compound & symmetry & functional & formation energy [eV/atom] \\
\hline
Ta63VN64 & Fm-3m & DFT (PBEsol) & -1.05 \\
Mg3Hf2Ni2 & Cmmm & DFT (r2SCAN) & -0.26 \\
PtGa26As27 & F-43m & DFT (r2SCAN) & -0.42 \\
LiHg2AlSe4 & I-4 & r²SCAN+rVV10 & -0.73 \\